{"compound": "Ca3Cu2Cd2P4 (calcium copper cadmium phosphide)", "space_group": "#164", "method": "r2SCAN", "remark": "without LO-TO splitting", "top zone-centre optical mode [cm⁻¹]": 290}
{"compound": "SrCu4Sb4 (strontium copper antimonide)", "space_group": "#87", "method": "PET-OMAD-S (machine-learned potential)", "remark": "without LO-TO splitting", "top zone-centre optical mode [cm⁻¹]": 229}
{"compound": "Sr2CdH6", "space_group": "I4/mmm", "method": "SevenNet-l3i5 (machine-learned potential)", "remark": "doubtful: it relaxed to a cell whose proportions differ from the given one's by over 8%; without LO-TO splitting", "top zone-centre optical mode [cm⁻¹]": 1150}
{"compound": "CuAgNi2Al2", "space_group": "Amm2", "method": "EAM (force field)", "remark": "doubtful: it relaxed to a cell whose proportions differ from the given one's by over 8%; without LO-TO splitting", "top zone-centre optical mode [cm⁻¹]": 274}
{"compound": "V3Co4Ge4", "space_group": "Immm", "method": "PET-OMat-S (machine-learned potential)", "remark": "without LO-TO splitting", "top zone-centre optical mode [cm⁻¹]": 349}
{"compound": "Sr2HfNiO6 (strontium hafnium nickel oxide)", "space_group": "#123", "method": "PET-OMat-S (machine-learned potential)", "remark": "without LO-TO splitting", "top zone-centre optical mode [cm⁻¹]": 654}
{"compound": "CsScH2P2O8", "space_group": "P21/c", "system": "+3% uniaxial strain along [100]", "method": "r2SCAN+D3(BJ)", "remark": "without LO-TO splitting", "top zone-centre optical mode [cm⁻¹]": 3620}
{"compound": "Ca-Pd-Sn compound CaPdSn", "space_group": "#14", "method": "r2SCAN", "remark": "without LO-TO splitting", "top zone-centre optical mode [cm⁻¹]": 230}
{"compound": "Nb-Ru compound Nb2Ru", "space_group": "#164", "method": "HSE06", "remark": "without LO-TO splitting", "top zone-centre optical mode [cm⁻¹]": 255}
{"compound": "NiAgAu2In2", "space_group": "P3m1", "method": "HSE06", "remark": "without LO-TO splitting", "top zone-centre optical mode [cm⁻¹]": 164}
{"compound": "Mg-Pb compound Mg4Pb", "space_group": "#164", "method": "MACE-MPA-0 (machine-learned potential)", "remark": "without LO-TO splitting", "top zone-centre optical mode [cm⁻¹]": 219}
{"compound": "PtV2Ge4 (platinum vanadium germanide)", "space_group": "#166", "method": "MACE-MPA-0 (machine-learned potential)", "remark": "without LO-TO splitting", "top zone-centre optical mode [cm⁻¹]": 239}
{"compound": "Sr-Pt-Au-Ga compound Sr2PtAuGa12", "space_group": "#139", "method": "PBEsol", "remark": "without LO-TO splitting", "top zone-centre optical mode [cm⁻¹]": 246}
{"compound": "AgAuIn2Te4 (silver gold indium telluride)", "space_group": "#121", "method": "PET-OMat-S+D3(BJ) (machine-learned potential)", "remark": "without LO-TO splitting", "top zone-centre optical mode [cm⁻¹]": 168}
{"compound": "beta-uranium disilicide", "space_group": "#191", "system": "+3% equibiaxial strain in (10-10)", "method": "PET-OMat-S (machine-learned potential)", "remark": "without LO-TO splitting", "top zone-centre optical mode [cm⁻¹]": 459}
{"compound": "NbV5C3", "space_group": "P31m", "method": "PBEsol", "remark": "without LO-TO splitting", "top zone-centre optical mode [cm⁻¹]": 749}
{"compound": "Na4NiO4 (sodium nickel oxide)", "space_group": "#12", "method": "PET-OMat-S (machine-learned potential)", "remark": "without LO-TO splitting", "top zone-centre optical mode [cm⁻¹]": 622}
{"compound": "Hg2Cd4S2Te3Se", "space_group": "#8", "method": "PET-OMat-S+D3(BJ) (machine-learned potential)", "remark": "without LO-TO splitting", "top zone-centre optical mode [cm⁻¹]": 263}
{"compound": "Ti6C3N2", "space_group": "#12", "method": "GFN1-xTB (tight binding)", "remark": "without LO-TO splitting", "top zone-centre optical mode [cm⁻¹]": 551}
{"compound": "Li6Sr4TaNbN8", "space_group": "C2", "method": "PET-MAD-S 1.6 (machine-learned potential)", "remark": "without LO-TO splitting", "top zone-centre optical mode [cm⁻¹]": 836}
{"compound": "Pd-Au-Ag-Sn compound Pd4AuAgSn4", "space_group": "#6", "method": "MACE-MPA-0 (machine-learned potential)", "remark": "without LO-TO splitting", "top zone-centre optical mode [cm⁻¹]": 183}
{"compound": "La4SiSbS2", "space_group": "#74", "method": "SevenNet-0 (machine-learned potential)", "remark": "without LO-TO splitting", "top zone-centre optical mode [cm⁻¹]": 242}
{"compound": "PtNi2CuRu4", "space_group": "P4mm", "method": "HSE06", "remark": "without LO-TO splitting", "top zone-centre optical mode [cm⁻¹]": 261}
{"compound": "AgAlSiS4", "space_group": "#5", "method": "PET-OMAD-S (machine-learned potential)", "remark": "without LO-TO splitting", "top zone-centre optical mode [cm⁻¹]": 595}